compound & system & functional & remark & average bond length for the stretching mode [Å] \\
\hline
amorphous SiO2 surface model (OH coverage = 4.1 nm⁻²) & band of the Si-O stretch of O bonded to Hf and Si (mixed with the bend of OH bonded to Hf and Si; Si-O stretch of OH bonded to Si; the lower in wavenumber of 2 such; one mode per cell) at the reacting site before the step O-H* + (O)2HfCl2* → (O)3HfCl* + HCl (earlier: HfCl4 binds at O-H and loses Cl as HCl, then the grafted group loses Cl as HCl to another O-H), A_cell = 1.5 nm² & GGA-PBEsol & one small patch, and a learned potential made the glass & 1.614 \\